{"formula": "ScInAl", "sg": "P-6m2", "xc": "N12", "E_form [eV per atom]": -0.39}